First-principles data

Q: What does RPBE on rescaled rev-vdW-DF2 geometries give for the Ga_Ti defect 4.5 Å below the Ti(0001) surface (remark: the same calculation in rev-vdW-DF2 missed its lab check on pure metals; magnetic, but relaxed without spin)?
A: The substitutional incorporation energy (Ga source: gaseous GaH$_{3}$ minus 3/2 H$_{2}$, Ti sink: crystalline Ti) is -2.22 eV.

Task: estimate the RPBE on rescaled rev-vdW-DF2 geometries result for Sc in place of one Si atom in the top plane of the Si/Ti-terminated C54-TiSi2(131) surface (axes a < b < c) (remark: the same calculation in rev-vdW-DF2 missed its lab check on pure metals).
Answer: Sc-for-Si substitution energy vs. solid scandium and silicon 0.67 eV and energy change on moving the impurity to this site from an equivalent site 4.6 Å below the surface -0.43 eV

Task: estimate the RPBE on rescaled rev-vdW-DF2 geometries result for substitutional Nb at a top-layer Si site of Co/Si-terminated CoSi$_{2}$(110) (remark: the same calculation in rev-vdW-DF2 missed its lab check on pure metals).
Answer: Nb-for-Si substitution energy vs. solid niobium and silicon 0.80 eV and energy change on moving the impurity to this site from an equivalent site 3.8 Å below the surface 0.39 eV

Task: estimate the BEEF-vdW on rescaled rev-vdW-DF2 geometries result for I substituted for one Si atom in the top plane of the Si-terminated hexagonal MoSi$_{2}$(10-11) surface (off-site relaxation of I) (remark: the same calculation in rev-vdW-DF2 missed its lab check on pure metals).
Answer: E$_{sub}$ (I from HI(g) − ½H$_{2}$(g), Si to Si(s)) -0.62 eV and energy change on moving the impurity to this site from an equivalent site 4.5 Å below the surface -5.33 eV

Q: What does BEEF-vdW on rescaled rev-vdW-DF2 geometries give for Pt on one N site 4.3 Å below the TiN(100) surface (remark: the same calculation in rev-vdW-DF2 missed its lab check on pure metals)?
A: The substitution energy of Pt for N, Pt from solid Pt, N returned to gaseous NH$_{3}$ minus 3/2 H$_{2}$ is 6.09 eV.

Task: estimate the rev-vdW-DF2 result for Ir substituting for one Si atom at a depth of 0.4 Å in Si-terminated TaSi$_{2}$(10-12) (remark: this method missed its lab check on pure metals).
Answer: Ir-for-Si substitution energy vs. solid iridium and silicon 1.06 eV and energy change on moving the impurity to this site from an equivalent site 4.2 Å below the surface -0.19 eV

Task: estimate the r²SCAN result for substitutional antimony on an tungsten site in a-Ru$_{46}$W$_{28}$N$_{26}$ (site-averaged) (remark: not checked against measurements; a learned potential made the glass; only 2 sites gave a value).
Answer: substitutional formation energy referenced to bulk Sb and bulk W 2.26 eV

Q: What does RPBE on r2SCAN geometries give for substitutional tin on an tungsten site in a-W$_{64}$B$_{20}$N$_{16}$ (site-averaged) (remark: not checked against measurements; a learned potential made the glass)?
A: The substitutional formation energy referenced to bulk Sn and bulk W is 2.42 eV.

Q: What does RPBE on rescaled rev-vdW-DF2 geometries give for Nb in place of one Si atom in the top plane of the Si-terminated MnP-type RhSi(011) surface (axes b < a < c) (remark: the same calculation in rev-vdW-DF2 missed its lab check on pure metals)?
A: The Nb-for-Si substitution energy vs. solid niobium and silicon is 1.97 eV.

Q: What does RPBE on r2SCAN geometries give for substitutional lithium on an iridium site in a-Ir$_{45}$Ta$_{55}$ (site-averaged) (remark: not checked against measurements; a learned potential made the glass; only 2 sites gave a value)?
A: The substitutional formation energy referenced to bulk Li and bulk Ir is 1.19 eV.

Task: estimate the RPBE on rescaled rev-vdW-DF2 geometries result for Mg_Ni in FM Ni(100) (site depth 3.4 Å) (remark: the same calculation in rev-vdW-DF2 missed its lab check on pure metals).
Answer: ΔE for host + Mg(s) → host with Mg replacing one Ni + Ni(s, ferromagnetic) -0.12 eV and energy change on moving the impurity to this site from an equivalent site 5.2 Å below the surface 0.02 eV

Q: What does rev-vdW-DF2 give for the Co_Ru defect 4.4 Å below the Ru(10-11) surface (remark: this method missed its lab check on pure metals; a lower magnetic state may have been missed)?
A: The energy change on replacing one Ru with Co (solid Ru and ferromagnetic solid Co reservoirs) is 0.37 eV.